DFT results

SiBrCl(ads) → SiCl(ads) + Br(ads) on Si-terminated tetragonal WSi2(112) by harmonic transition-state theory on r2SCAN+rVV10//rev-vdW-DF2 (remark: the same calculation in rev-vdW-DF2 missed its lab check on barriers) -> log10 of the forward rate constant in s⁻¹ at 200 °C 10.1, log10 of the forward rate constant in s⁻¹ at 300 °C 10.5, log10 of the forward rate constant in s⁻¹ at 400 °C 10.8, log10 of the site-normalized backward rate constant in s⁻¹ at unit coverages, 300 °C 7.6